Simulation summary

According to DFT-LDA, wurtzite GaN with Sr on 8.33% of the cation sites and Zr on 8.33% of the cation sites (stress-free, one quasi-random Ga40Sr4Zr4N48 cell, single domain) (remark: not checked against measurements) has a piezoelectric stress constant e33 of 0.98 C m⁻², a piezoelectric stress constant e31 of -0.48 C m⁻², a piezoelectric stress constant e15 of -0.36 C m⁻² and an e31,f of -0.84 C m⁻².

At the ωB97M-V/C-PCM//B3LYP-D4 level, Ge–O bond cleavage in Ge(OH)3-OGe(OH)3 (a cluster model of GeO2) by HF in aqueous solution (no further explicit solvent waters, etchant at 1 M, associative alternative path, not the lowest located) (remark: this method missed its lab check) shows an effective activation Gibbs energy at 25 °C (maximum rise above the lowest preceding minimum, reactants included) of 84.0 kJ/mol.